Computed values

Bi2 Ge1 Te4 (space group R-3m), uniaxial [0001] strain of -1.5%, laterally clamped by rVV10 → lowest optical phonon at the zone centre (negative if imaginary) 14.42 cm⁻¹